At the HSE06 level, RhH2Cl6 (C2/c) shows a calculated minimum vertical gap between the valence and conduction bands of 1.25 eV.

At the r²SCAN+rVV10 level, Sr2P2S6·10H2O (P-1) shows a pressure coefficient of the band gap dE_g/dP of 60.3 meV/GPa, a calculated V(dE_g/dV) of -1.66 eV, a calculated dE_g^dir/d ln V of -1.66 eV and a bulk modulus −V(∂P/∂V) of 27.5 GPa.

At the r2SCAN level, FeIr4Zn2Sn (P4/mmm) shows an absolute local spin moment on Fe including SOC of 3.45 μB, an absolute local spin moment on Ir including SOC of 0.27 μB and a spin contribution to the total magnetic moment with SOC of 4.45 μB per formula unit.

According to r²SCAN+rVV10, CrHf3Te8 (R-3m) has an absolute local spin moment on Cr including SOC of 3.11 μB.

At the r2SCAN level, CeTcIrSi2 (I-4m2) shows a DOS at the Fermi level of 0.74 per eV per atom.

According to r2SCAN, La3Cu4Zn2 (C2/m) has a λ at the reflectance dip of 420 nm and a reflectance at the dip of 41 %.

At the r2SCAN level, V2Fe3Zn2 (Cmmm) shows a net spin moment of 0.00 μB/atom.

According to HSE06, CsLi2OsBr8 (P-1) has a calculated VBM–CBM gap of 1.31 eV.

According to r2SCAN, Be2Am2GeO7 (P-42_1m) has an average atomic basin volume of beryllium from Bader analysis of 1.4 Å3, an average atomic basin volume of americium from Bader analysis of 17.3 Å3, an average atomic basin volume of germanium from Bader analysis of 7.3 Å3 and an average atomic basin volume of oxygen from Bader analysis of 13.6 Å3.

According to r2SCAN, Ca3Mg7Pt4 (C2/m) has a bare plasma frequency ωpl of 3.89 eV, a square root of the mean-square Fermi velocity of 5.76 ×10⁵ m/s, a ρ0 × λ of 20.2 ×10⁻¹⁶ Ω m², a lowest plasma frequency ωp of 3.41 eV, a maximum Drude plasma frequency of 4.29 eV and a resistivity–mean free path product along the best axis of 16.6 ×10⁻¹⁶ Ω m².

According to r²SCAN+U+rVV10, RbCoCl3 (rubidium cobalt trichloride) (P6_3/mmc) has an electric field gradient (EFG) Vzz at rubidium nuclei of 1.76 ×10²¹ V/m², a Rb-site field-gradient asymmetry parameter of 0.00, a Rb quadrupolar coupling magnitude of 5.70 MHz, a highest-frequency Rb NQR line of 2.85 MHz, an electric field gradient (EFG) Vzz at cobalt nuclei of 8.67 ×10²¹ V/m² and a Co-site field-gradient asymmetry parameter of 0.00.

At the r²SCAN+U level, TlYPuCl6 (P-31c) shows a depth of the other spin channel's band edge below the valence band maximum of 3.95 eV and a fully spin-polarised energy range at the bottom of the conduction band of 0.11 eV.

At the r²SCAN+SOC level, CuNi2Se4 (Fd-3m) shows an orbital moment of Ni for a-axis magnetisation of 0.034 μB.

According to r²SCAN shifted to the HSE06 gap, KNbB2O6 (Pmn2_1) has a refractive index na at 589 nm of 1.77, a refractive index n along [010] at λ = 589 nm of 1.81 and an index of refraction for c-polarized light (589 nm) of 1.78.

At the r2SCAN level, YScAs (P4/nmm) shows an elastic stiffness constant C11 of 149 GPa, an elastic stiffness constant C12 of 60.8 GPa, an elastic stiffness constant C13 of 38.9 GPa, an elastic stiffness constant C33 of 171 GPa, an elastic stiffness constant C44 of 56.7 GPa and an elastic stiffness constant C66 of 72.2 GPa.

According to r2SCAN, HfTi3Ta (P-1) has a V/N of 18.6 A^3/atom.

At the r2SCAN level, Ta3NbFe8 (R3m) shows a net spin moment of 1.42 μB/atom.

At the r2SCAN level, Sr3Pd2O6 (C2/c) shows a shear modulus of 53.2 GPa, a modulus of elasticity in tension of 137 GPa, a Poisson's ratio (μ) of 0.29, a density of 6.12 g/cm³, a bulk modulus −V(∂P/∂V) of 107 GPa and a universal anisotropy index (5G_V/GR + KV/KR − 6) of 0.21.

At the r²SCAN+rVV10 level, CaYb(CN2)I2 (Cm) shows an in-plane me* of 0.64 m0, an electron effective mass mn* (density of states) of 1.1 m0, an effective DOS Nc (T = 300 K) of 2.9e+19 cm⁻³, an energy offset of the second conduction band from the first of 0.14 eV and a VB1–VB2 splitting of 0.00 eV.

According to r2SCAN, Ra2Lu(BO3)2Cl (P21/m) has an electric field gradient (EFG) Vzz at lutetium nuclei of 10.7 ×10²¹ V/m², a Lu-site field-gradient asymmetry parameter of 0.29, a Lu quadrupolar coupling magnitude of 904 MHz, a highest-frequency Lu NQR line of 192 MHz, an electric field gradient (EFG) Vzz at chlorine nuclei of -1.15 ×10²¹ V/m² and a Cl-site field-gradient asymmetry parameter of 0.92.

According to r²SCAN+U, CrV2MoO6 (R3) has an energy above the hull (EAH) of 15 meV/atom and a density of 5.48 g/cm³.

At the r2SCAN level, Zr2RhIrAs2 (Pm) shows a formation energy per atom of -1.11 eV/atom.

According to r²SCAN+U, Ba3SrFe2O9 (P-3m1) has an elastic stiffness constant C11 of 205 GPa, an elastic stiffness constant C12 of 70.6 GPa, an elastic stiffness constant C13 of 61.9 GPa, an elastic stiffness constant C33 of 116 GPa, an elastic stiffness constant C44 of 69.8 GPa and an elastic stiffness constant C14 of 1.1 GPa.

According to r2SCAN, PuO(AsO4) (C2/c) has an absolute local spin moment on Pu including SOC of 2.51 μB.